Computed values

1. hexagonal Ca3C3Se (#187), at 300 K: DFT-r2SCAN frequency below which heat is carried in 100 nm grains (50%) 93 cm-1, frequency below which heat is carried in 100 nm grains (90%) 252 cm-1
2. Ba2Si3O8 (P21), at 300 K: DFT-r2SCAN frequency below which heat is carried in 100 nm grains (50%) 54 cm-1, frequency below which heat is carried in 100 nm grains (90%) 510 cm-1
3. orthorhombic B2SO6 (#72), at 300 K: DFT-r2SCAN frequency below which heat is carried in 100 nm grains (50%) 138 cm-1, frequency below which heat is carried in 100 nm grains (90%) 369 cm-1
4. monoclinic La2CoTiO6 (#14), at 300 K: r2SCAN+U frequency below which heat is carried in 100 nm grains (50%) 64 cm-1, frequency below which heat is carried in 100 nm grains (90%) 223 cm-1
5. tolovkite (IrSbS) (#198), at 600 K: DFT-r2SCAN frequency below which heat is carried in 100 nm grains (50%) 76 cm-1, frequency below which heat is carried in 100 nm grains (90%) 123 cm-1
6. monoclinic MnRhTiS4 (#8), at 300 K: DFT-r2SCAN frequency below which heat is carried in 100 nm grains (50%) 70 cm-1, frequency below which heat is carried in 100 nm grains (90%) 144 cm-1
7. Ba3P3N7 (P2/c), at 300 K: DFT-r2SCAN frequency below which heat is carried in 100 nm grains (50%) 60 cm-1, frequency below which heat is carried in 100 nm grains (90%) 517 cm-1
8. orthorhombic Cs2Pd3S4 (#69), at 600 K: r2SCAN+rVV10 frequency below which heat is carried in 100 nm grains (50%) 82 cm-1, frequency below which heat is carried in 100 nm grains (90%) 143 cm-1
9. rhombohedral CaMgIn4S8 (#160), at 600 K: DFT-r2SCAN frequency below which heat is carried in 100 nm grains (50%) 36 cm-1, frequency below which heat is carried in 100 nm grains (90%) 123 cm-1
10. orthorhombic IrAsSe (#29), at 600 K: DFT-r2SCAN frequency below which heat is carried in 100 nm grains (50%) 87 cm-1, frequency below which heat is carried in 100 nm grains (90%) 172 cm-1
11. cubic Cr4GeSe8 (#216), at 600 K: DFT-r2SCAN frequency below which heat is carried in 100 nm grains (50%) 47 cm-1, frequency below which heat is carried in 100 nm grains (90%) 100 cm-1
12. CuAlGeSe4 (I-4), at 300 K: DFT-r2SCAN frequency below which heat is carried in 100 nm grains (50%) 48 cm-1, frequency below which heat is carried in 100 nm grains (90%) 83 cm-1
13. Li2GeF6 (P321), at 300 K: DFT-r2SCAN frequency below which heat is carried in 100 nm grains (50%) 61 cm-1, frequency below which heat is carried in 100 nm grains (90%) 120 cm-1
14. orthorhombic ErAsTe (#62), at 300 K: DFT-r2SCAN frequency below which heat is carried in 100 nm grains (50%) 64 cm-1, frequency below which heat is carried in 100 nm grains (90%) 121 cm-1
15. cubic holmium hydride oxide (HoHO) (#216), at 300 K: DFT-r2SCAN frequency below which heat is carried in 100 nm grains (50%) 114 cm-1, frequency below which heat is carried in 100 nm grains (90%) 180 cm-1
16. monoclinic nickel tetrachloroaluminate (NiAl2Cl8) (#15), at 300 K: r2SCAN+U+rVV10 frequency below which heat is carried in 100 nm grains (50%) 38 cm-1, frequency below which heat is carried in 100 nm grains (90%) 150 cm-1
17. monoclinic SrMnOSe (#11), at 300 K: DFT-r2SCAN frequency below which heat is carried in 100 nm grains (50%) 57 cm-1, frequency below which heat is carried in 100 nm grains (90%) 135 cm-1
18. sarcopside-type ferrous phosphate, at 600 K: r2SCAN+U frequency below which heat is carried in 100 nm grains (50%) 69 cm-1, frequency below which heat is carried in 100 nm grains (90%) 201 cm-1
19. cubic MgCr4Se8 (#216), at 300 K: DFT-r2SCAN frequency below which heat is carried in 100 nm grains (50%) 43 cm-1, frequency below which heat is carried in 100 nm grains (90%) 107 cm-1
20. rhombohedral MnAl2TiO6 (#146), at 600 K: r2SCAN+U frequency below which heat is carried in 100 nm grains (50%) 104 cm-1, frequency below which heat is carried in 100 nm grains (90%) 347 cm-1
21. K4Al3Si3O12 (P-43n), at 300 K: DFT-r2SCAN frequency below which heat is carried in 100 nm grains (50%) 67 cm-1, frequency below which heat is carried in 100 nm grains (90%) 446 cm-1
22. orthorhombic TbBS3 (#33), at 600 K: DFT-r2SCAN frequency below which heat is carried in 100 nm grains (50%) 44 cm-1, frequency below which heat is carried in 100 nm grains (90%) 95 cm-1
23. orthorhombic Ce2(CN2)NCl (#65), at 300 K: DFT-r2SCAN frequency below which heat is carried in 100 nm grains (50%) 72 cm-1, frequency below which heat is carried in 100 nm grains (90%) 221 cm-1
24. monoclinic Ba2VSe4 (#11), at 600 K: r2SCAN+rVV10 frequency below which heat is carried in 100 nm grains (50%) 35 cm-1, frequency below which heat is carried in 100 nm grains (90%) 182 cm-1
25. BaSrCa2Se4 (P2/m), at 600 K: r2SCAN+rVV10 frequency below which heat is carried in 100 nm grains (50%) 61 cm-1, frequency below which heat is carried in 100 nm grains (90%) 119 cm-1
26. LiNdP4O12 (C2/c), at 600 K: DFT-r2SCAN frequency below which heat is carried in 100 nm grains (50%) 61 cm-1, frequency below which heat is carried in 100 nm grains (90%) 559 cm-1
27. hexagonal ordered W0.25Mo0.75Te0.5S1.5 (#187), at 300 K: r2SCAN+rVV10 frequency below which heat is carried in 100 nm grains (50%) 108 cm-1, frequency below which heat is carried in 100 nm grains (90%) 161 cm-1
28. orthorhombic SrLaAgTe2Se (#63), at 300 K: r2SCAN+rVV10 frequency below which heat is carried in 100 nm grains (50%) 40 cm-1, frequency below which heat is carried in 100 nm grains (90%) 104 cm-1
29. Al2TeSe4 (I4/m), at 300 K: r2SCAN+rVV10 frequency below which heat is carried in 100 nm grains (50%) 57 cm-1, frequency below which heat is carried in 100 nm grains (90%) 157 cm-1
30. trigonal phosphorus (P) (#164), at 600 K: r2SCAN+rVV10 frequency below which heat is carried in 100 nm grains (50%) 135 cm-1, frequency below which heat is carried in 100 nm grains (90%) 196 cm-1
31. orthorhombic strontium yttrium oxide (SrY2O4) (#63), at 600 K: DFT-r2SCAN frequency below which heat is carried in 100 nm grains (50%) 101 cm-1, frequency below which heat is carried in 100 nm grains (90%) 235 cm-1
32. half-Heusler niobium iron antimonide, at 300 K: DFT-r2SCAN frequency below which heat is carried in 100 nm grains (50%) 126 cm-1, frequency below which heat is carried in 100 nm grains (90%) 213 cm-1